{"formula": "half-Heusler TiRhSb(211) surface", "xc": "DFT (r2SCAN)", "remark": "may be polar", "specific surface energy [J/m2]": 1.90}